compound; space group; method; highest zone-centre vibration of the computed cell [cm⁻¹]
PbAsO2I; Cmcm; MACE-MPA-0+D3(BJ) (machine-learned potential); 625.0